First-principles data

Calculations on the reaction TiF* + H* → Ti* + HF* on Al-terminated γ-TiAl(110) with RPBE//rev-vdW-DF2 (remark: this method puts whole depositions too far uphill; may include the slab's own magnetism) yield a reaction energy (each species adsorbed separately) of 2.37 eV. Calculations on scission of surface-bound CCHCH₂CCCHCHC into surface-bound CHCCCH₂CHC and CHC on Rh(211) with r²SCAN+rVV10//rev-vdW-DF2 (remark: not checked against measurements; the slab's lower magnetic state isn't used) yield a reaction energy (each species adsorbed separately) of -0.43 eV.